Ba3Mg4Zn4 (space group I-42m) was studied in mBEEF, where its density of states within about 0.4 eV of the Fermi level equals 0.800 states/eV per atom.
Within BEEF-vdW, a neutral vanadium antisite on the silicon site in Sr3VSi2O8 (space group P-3m1) (42-atom cell, μ_i = μ_i(pure element)) (remark: doubtful: it includes the strain energy of another functional's geometry) is found to have a defect formation energy of 2.13 eV.
The (100) surface of Sc3Se (space group I-4) (11.0 Å film) was studied in HISS, where its density of states within about 0.2 eV of the Fermi level equals 0.762 states/eV per atom.
a (100)-oriented La2ScTe2S2 surface (space group I4/mmm) (film thickness 11.9 Å) was studied in MS-PBEl, where its work function equals 2.89 eV.
Within SevenNet-0 (machine-learned potential), CaScCu2Ge2 (space group P-3m1) is found to have a shear modulus (Hill average) of 29.08 GPa, a Young's modulus (Hill average) of 77.26 GPa, an elastic constant C11 of 140.5 GPa, an elastic constant C12 of 71.17 GPa, an elastic constant C13 of 47.29 GPa and an elastic constant C33 of 90.31 GPa.
Within vdW-DF-cx, La2Ti2O7 (space group C2/m) (remark: doubtful) is found to have a hole mass (harmonic mean over directions) of 1.557 m_e.
Al substituting for Mn in BaSrMnO4 (space group I4mm) (1 in 4) was studied in r2SCAN, where its net spin moment of the cell equals 2 μB and its largest spin moment on one atom equals 2.573 μB.
Within PBEsol, a neutral In-on-Sc antisite in Sc3Ag3InSe8 (space group R-3m) (30-atom cell) is found to have a density of states within about 0.4 eV of the Fermi level of 0.400 states/eV per atom.